Computed values

Compound  Space group  Theory  Result
Mn5Si2  P4_12_12  r2SCAN  averaged Mn self-IFC 151 N/m; averaged Si self-IFC 151 N/m
AgCuHgSnS4  I-4  r2SCAN  averaged Ag self-IFC 46 N/m; averaged Cu self-IFC 62 N/m; averaged Hg self-IFC 59 N/m; averaged Sn self-IFC 200 N/m; averaged S self-IFC 124 N/m
V5Ge3B  P6_3/mcm  r2SCAN  averaged V self-IFC 210 N/m; averaged Ge self-IFC 201 N/m; averaged B self-IFC 196 N/m
CaPd(CO3)2  R-3  r2SCAN  averaged Ca self-IFC 130 N/m; averaged Pd self-IFC 187 N/m; averaged C self-IFC 868 N/m; averaged O self-IFC 390 N/m
K3VO3S  P21/m  r2SCAN  averaged K self-IFC 38 N/m; averaged V self-IFC 746 N/m; averaged O self-IFC 225 N/m; averaged S self-IFC 108 N/m
Ba6TeSe5  C2/m  r2SCAN+rVV10  averaged Ba self-IFC 66 N/m; averaged Te self-IFC 69 N/m; averaged Se self-IFC 56 N/m
ZnMoO4  P2_1/c  r2SCAN  averaged Zn self-IFC 150 N/m; averaged Mo self-IFC 944 N/m; averaged O self-IFC 263 N/m
CaRuF6  P312  r2SCAN  averaged Ca self-IFC 134 N/m; averaged Ru self-IFC 720 N/m; averaged F self-IFC 130 N/m
Pd2Al  Pnma  r2SCAN  averaged Pd self-IFC 137 N/m; averaged Al self-IFC 112 N/m
CaMg6ZnO8  P4/mmm  r2SCAN  averaged Ca self-IFC 300 N/m; averaged Mg self-IFC 154 N/m; averaged Zn self-IFC 166 N/m; averaged O self-IFC 175 N/m
BaF  Fddd  r2SCAN  averaged Ba self-IFC 63 N/m; averaged F self-IFC 41 N/m
Zn3CoAl8O16  P-4m2  r2SCAN+U  averaged Zn self-IFC 203 N/m; averaged Co self-IFC 233 N/m; averaged Al self-IFC 333 N/m; averaged O self-IFC 281 N/m